EAM (force field) predicts that Fe2Co3Ni (Cm) (+0.75% biaxial strain in the (100) plane) has an energy relative to the unstrained cell of 0.901 meV/atom and a mean in-plane stress, positive in tension of 1.685 GPa.
GFN1-xTB (tight binding) predicts that ZrTi7N4 (Cm) (+2% biaxial strain in the (001) plane) (remark: doubtful: this method may have relaxed the cell to another structure than the given one) has an energy relative to the unstrained cell of 56.57 meV/atom and a mean in-plane stress, positive in tension of -10.19 GPa.